Computed values

## W solute atom at the [001] symmetric tilt Σ5 (310) grain boundary in face-centred cubic Rh, one impurity atom per 0.91 nm²
r²SCAN results
remark: this method missed its lab check
segregation energy at the most stable site, relative to a substitutional site in bulk Rh (negative = favorable segregation): -0.23 eV